| crystal | symmetry | theory | remark | formation enthalpy [eV atom⁻¹] | measured |
|---|---|---|---|---|---|
| CrSi2 | I4/mmm | DFT-PBEsol | - | -0.48 | CrSi2 (P6222): formation enthalpy -23.1 kcal/mol (298 K) |
| GeSiCSn | P-4m2 | DFT-PBE | - | 0.52 | - |
| Mg2ZrGeO6 | R3 | AM05 | - | -2.58 | - |
| intermetallic AgIn | P6̄m2, #187 | MACE-MPA-0 (machine-learned potential) | - | 0.01 | - |
| In₃P₂Sb | P3m1, #156 | PBE+D3 | - | -0.17 | - |
| hafnium zirconium chromium nitride (HfZr₂CrN₄) | C2/m, #12 | DFT-r2SCAN | - | -1.64 | - |
| intermetallic AuSn₃ | Pm3̄m, #221 | DFT-PBE | - | 0.03 | - |
| hafnium tungsten carbide (Hf₂WC₃) | I4/mmm, #139 | DFT-PBEsol | - | -0.63 | - |
| intermetallic Hf₆Ni₇Ga₈Al₈ | Fm3̄m, #225 | DFT-PBE | - | -0.51 | - |
| Cd3PbTe4 | Amm2 | PET-OMat-S (machine-learned potential) | - | -0.38 | - |
| CoCuIn | P3m1 | MACE-MPA-0 (machine-learned potential) | - | 0.25 | - |
| SnPb2S3 | I4/mmm | PET-MAD-S 1.6 (machine-learned potential) | - | -0.61 | - |
| calcium lead zirconium oxide (CaPbZr₂O₆) | Pmm2, #25 | DFT-PBE | - | -2.91 | - |
| SbAlPAs | P3m1 | DFT (LDA) | - | -0.06 | - |
| O₆SiSnZr | P2, #3 | DFT-PBE | - | -2.43 | - |
| TiV2NbO8 | C2/m | DFT-PBEsol | doubtful: it includes the strain energy of another functional's geometry | -2.68 | - |